Calculated properties

compound, space group, system, functional, surface energy [J/m^2], experiment
NiO8P2Sr2, No. 14, "(100) face, outermost layer half a plane of Sr2O2, subsurface PO", r²SCAN+U, 0.85, -
MnO11P3Sr2, No. 14, "(001) face, outermost layer half a plane of O, subsurface half a plane of O and P", r²SCAN+U, 0.81, -
RuPdAl2, P4/mmm, "(100) surface, ending in half a plane of Al over RuPd", DFT (r2SCAN), 2.54, -
Fe3O12P3Sr, No. 74, "(110) face, outermost layer half a plane of Fe, subsurface O", r²SCAN+U, 0.67, -
Sc3Bi2Te, C2/m, "(131) surface, ending in Sc3Bi2Te over Sc3Bi2Te", r²SCAN+rVV10, 0.59, -
μ-Co6Nb7, -, "(01-12) face, outermost layer NbCo2, subsurface Nb", DFT (r2SCAN), 2.73, -
BCoF5, No. 15, "(110) face, outermost layer F, subsurface BF", r²SCAN+U, 0.23, -
Fe2LiN3Sr2, No. 15, "(110) face, outermost layer FeN, subsurface Sr", DFT (r2SCAN), 1.06, -
GaInMgTe4, No. 82, "(110) face, outermost layer half a plane of MgGa, subsurface Te", r²SCAN+rVV10, 0.67, -
O5Te2Ti2Y2, No. 139, "(001) face, outermost layer Te, subsurface Y", r²SCAN+rVV10, 0.18, -
vacancy-ordered double perovskite Br6Rb2Ti, -, "(110) face, outermost layer 2 Br, subsurface Rb2TiBr2", r²SCAN+rVV10, 0.20, -
KNiGa2(PO4)3·2H2O, No. 15, "(110) face, outermost layer O, subsurface H, half a plane of O and P", r²SCAN+U, 0.75, -
Ti, No. 69, "(010) face, outermost layer Ti, subsurface Ti", DFT (r2SCAN), 1.80, "Ti (phase not stated): mean surface energy = 1.69 J/m² (solid-vapor, at the melting point)"
PdTe5, No. 10, "(001) face, outermost layer half a plane of Te, subsurface Te and Te", r²SCAN+rVV10, 0.27, -
Te2O5, P21, "(102) surface, ending in TeO over 3 O", DFT (r2SCAN), 0.76, -
In3Rh4Ti, No. 139, "(001) face, outermost layer half a plane of In, subsurface 2 Rh", DFT (r2SCAN), 1.47, -
Au2BaSiTe4, No. 23, "(010) face, outermost layer 2 Te, subsurface BaAu2Si", r²SCAN+rVV10, 0.29, -
CoFe5, No. 65, "(010) face, outermost layer 2 Fe, subsurface FeCo", DFT (r2SCAN), 2.60, -
Fe2Na4O5, No. 14, "(10-2) face, outermost layer O, subsurface Na2FeO", r²SCAN+U, 1.04, -
B19 IrW, -, "(101) face, outermost layer W, subsurface Ir", DFT (r2SCAN), 3.47, -
O8ScSe2V, No. 14, "(010) face, outermost layer O, subsurface Sc", DFT (r2SCAN), 0.37, -
Ge3V5, No. 193, "(0001) face, outermost layer half a plane of V, subsurface V3Ge3", DFT (r2SCAN), 1.67, -
Co2In5Zr4, No. 10, "(001) face, outermost layer half a plane of In, subsurface In and Zr", DFT (r2SCAN), 1.28, -
GeS4Sc2, No. 62, "(001) face, outermost layer S, subsurface Ge", DFT (r2SCAN), 0.41, -
KPrF4, Pnma, "(100) surface, ending in half a plane of F over 2 F and F", DFT (r2SCAN), 0.63, -
NaCl-type PSc, -, "(111) face, outermost layer half a plane of Sc, subsurface P", DFT (r2SCAN), 2.12, -
CV2, No. 164, "(01-11) face, outermost layer V, subsurface C", DFT (r2SCAN), 2.65, -
BeCd4Te5, No. 82, "(110) face, outermost layer half a plane of Te, subsurface Cd", r²SCAN+rVV10, 0.62, -
C4RhSc3, No. 71, "(112) face, outermost layer C, subsurface Sc", DFT (r2SCAN), 1.54, -
hexagonal Gd2O3, P-3m1, "(01-11) surface, ending in O over Gd", DFT (r2SCAN), 0.97, -
NRhSr2, No. 123, "(100) face, outermost layer half a plane of Sr, subsurface SrRhN", r²SCAN+rVV10, 0.63, -
Ba2GeS4, No. 62, "(101) face, outermost layer 2 S, subsurface Ba, S and Ge", r²SCAN+rVV10, 0.58, -